First-principles data

FeRuZnGe (space group I4/mmm) / GGA-PBE (remark: doubtful: the cell and its end members may not have kept one structure) / formation energy referenced to the P4/mmm phases of Ru$_2$ZnGe and Fe$_2$ZnGe 0.469 meV atom⁻¹